* reaction Si2H6* → 2 SiH3* on Ni/Si-terminated NiSi(111) precovered with 1.3 iPr-amd per nm², 1.54 nm² cell, iPr-amd: N,N'-diisopropylacetamidinate: harmonic transition-state theory on rev-vdW-DF2 (remark: this method missed its lab check on clean surfaces' barriers; any barrier to entering the layer is left out) log10 of the reaction probability per collision from the gas (300 °C, if the layer doesn't block it) -5.4
* amorphous Ga-Zn oxide (Ga:Zn = 5:1), Ga atom (bonded to 5 O at 1.86 to 2.06 Å), defect-free, quenched sample 5: r²SCAN with semicore states (remark: such values missed their lab check; a learned potential made the glass) quadrupole coupling C_Q of ⁷¹Ga -8.4 MHz
* adsorbate-free Cu (111) facet, N atom (bonded to 2 C and Ti; N-C 1.45 Å, N-Ti 1.94 Å) of intact adsorbed Ti(NMe2)4, coverage 0.67 × 10¹⁴ cm⁻²: RPBE ΔSCF on r²SCAN+rVV10 geometries (remark: its lab check passed, but had no case like this; the hole is probably overscreened in this small cell; a charge-transfer final state, so the main line may lie higher) core-level N 1s binding energy (from the Fermi level, calibrated to one measured line) 398.16 eV
* amorphous Ga-Zn oxide (Ga:Zn = 1:1), O atom (bonded to 4 Zn; 2.91 Å from the defect) at interstitial H (charge -1; as H on metal; nearest metals Zn at 1.7 Å, Zn at 1.8 Å, Zn at 2.3 Å, Zn at 2.4 Å and Zn at 2.7 Å): DFT-r2SCAN (remark: such values missed their lab check; a learned potential made the glass; usually not the lowest form at this charge; includes a lasting rearrangement of the glass) quadrupole coupling C_Q of ¹⁷O 2.07 MHz, field-gradient asymmetry η 0.46
* one Bi atom on free-standing pristine monolayer 1T-ZrS2: HSE06+rVV10 on r²SCAN+rVV10 geometries (remark: the same calculation in r2SCAN+rVV10 missed its lab check; may not be converged) binding energy (at its deepest site, against the free atom, positive if bound) 0.51 eV
* amorphous In-Ga-Zn-O (In:Ga:Zn = 3:2:1), O atom (bonded to 2 In and 2 Ga at 1.92 to 2.24 Å), defect-free, melt-quenched sample 7: r²SCAN with semicore states (remark: such values missed their lab check; a learned potential made the glass) quadrupole coupling C_Q of ¹⁷O 3.41 MHz
* tetragonal HfSiO4 (hafnium orthosilicate) (I4_1/amd), Ti–vacancy defect pair (TiHf–VO), charge -2, spin 1, about Cs symmetry, nucleus: O with 1 Si at 1.61 Å, 1 Hf at 2.06 Å and 1 Ti at 2.27 Å, 2.27 Å from the atom with the most spin, mean of 2 alike: DD-PBE0 on HSE06 geometries isotropic ¹⁷O hyperfine coupling a -1.28 MHz, axial ¹⁷O hyperfine coupling b (A∥ = a + 2b) -1.22 MHz, quadrupole coupling eQVzz/h of ¹⁷O -3.35 MHz, net spin on the atom (in its Voronoi cell) 0.029 electrons
* SiI3OCH3 adsorbed at the Si-terminated ZrSi2(021) surface, indexed with c < a < b: rev-vdW-DF2 zero-point energy change on adsorption 0.01 eV, net Bader charge on the adsorbate -0.14 e, work function change on adsorption (one adsorbate per 0.92 nm²) -0.37 eV, highest harmonic wavenumber of the adsorbate 3030 cm-1
* [Ce(C2H6O7P2)(OH)(H2O)5]+ in water, dodecahedral, singlet, ligand bound by 2 phosphoryl O, protonated at alcohol O and phosphoryl O ×2; ligand, in any protonation state: 1-hydroxyethane-1,1-diphosphonate: ωB97M-V/SMD//B3LYP-D4 with no outer waters HOMO energy -10.028 eV, LUMO energy (may be a diffuse state) -1.783 eV, continuum solvation energy -590.9 kJ/mol, dipole moment (about the center of mass) 30.31 D
* amorphous In-Ga-Zn-O (In:Ga:Zn = 3:1:1), In atom (with a share of the trapped electrons; neighbours O at 2.07, 2.24, 2.25 and 2.36 Å; nearest metal Zn at 2.56 Å; 3.49 Å from the defect) at interstitial H (charge -1; as a hydroxyl; nearest metals Zn at 2.6 Å, In at 2.9 Å, In at 2.9 Å, Ga at 3.0 Å and In at 3.1 Å): HSE06 on r²SCAN geometries (remark: such values missed their lab check, which had only other elements; a learned potential made the glass; it may ionize in a larger cell; metals trap two of the electrons, and in HSE06 such forms are almost never as stable as charge +1) quadrupole coupling C_Q of ¹¹⁵In -423 MHz, field-gradient asymmetry η 0.48
* (-111)-oriented monoclinic ZrO2 after surface hydroxylation (4.5 × 10¹⁴ OH/cm² in bridging sites), N atom (in C12H29N3Ta; bonded to C and Ta, and to Zr of the surface) of the adsorbed product of the step O-H* + Ta(NtBu)(NEt2)3 → O-Ta(NtBu)(NEt2)2* + HNEt2, coverage 0.75 × 10¹⁴ cm⁻²: HSE06 ΔSCF on r²SCAN+rVV10 geometries (remark: not checked against measurements; the product may have lower forms) core-level N 1s binding-energy shift (relative to N bonded to C and Ta in gaseous Ta(NtBu)(NEt2)3) -0.60 eV
* Al(111) (clean surface), ordered monolayer of the carboxylic acid C7HF5O2 (R-COOH → RCOO* + ½ H2, R = pentafluorophenyl), 4.15 molecules/nm², 2 per cell: rev-vdW-DF2 (remark: this kind of calculation missed its lab check) monolayer thickness (from the uncoated surface's top atom to the molecules', not counting H) 8.3 Å
* θ-Al2O3 (C2/m), Si on Al's site next to Si on Al's site, charge -1, spin 1/2, on the Al site with 4 O at a mean 1.77 Å and the Al site with 6 O at a mean 1.93 Å, about Cs symmetry, nucleus: Al with 6 O at 1.84 to 1.98 Å, 3.23 Å from the atom with the most spin, mean of 2 alike: DD-PBE0 on HSE06 geometries (remark: this charge is never the stable one) quadrupole coupling eQVzz/h of ²⁷Al -4.34 MHz, net spin on the atom (in its Voronoi cell) 0.011 electrons
* the aqueous cleavage of the Si-N bond of SiF3-N(SiH3)2 (a cluster model of silicon nitride) by water, 4 further explicit waters, in pure water, associative path: ωB97M-V/SMD//B3LYP-D4 (remark: this method missed its lab check; ωB97M-V's Si-N barriers are far below those from measured etch rates) Gibbs energy barrier at 25 °C (largest rise from the reactants or any minimum reached first) 31.8 kJ/mol, log10 of the Eyring rate per bond in s⁻¹ (25 °C, in pure water) 7.2
* the aqueous oxidation of the Si-P bond of SiH2(OH)-PH2 (a cluster model of phosphorus-doped silicon) by H2O2 with HF, 3 further explicit waters, etchant at 1 mol/L, its parts already together, an alternative to the lowest path found, multistep oxidation: DLPNO-CCSD(T)/CBS//B3LYP-D4 plus ωB97M-V/SMD solvation (remark: this method missed its lab check) Gibbs energy barrier at 25 °C (largest rise from the reactants or any minimum reached first) 99.5 kJ/mol
* the gas-phase abstraction Sc(acac)3 + H → Sc(CH3C(O)CHC(CH2)O)(acac)2 + H2, acac: acetylacetonate: transition-state theory with Eckart tunneling on r²SCAN-D4//ωB97X-D3(BJ) (remark: not checked against measurements) log10 of the rate constant in cm³ molecule⁻¹ s⁻¹ (100 °C, high-pressure limit) -10.3, log10 of the rate constant in cm³ molecule⁻¹ s⁻¹ (200 °C, high-pressure limit) -10.3, log10 of the rate constant in cm³ molecule⁻¹ s⁻¹ (300 °C, high-pressure limit) -10.2, log10 of the rate constant in cm³ molecule⁻¹ s⁻¹ (400 °C, high-pressure limit) -10.1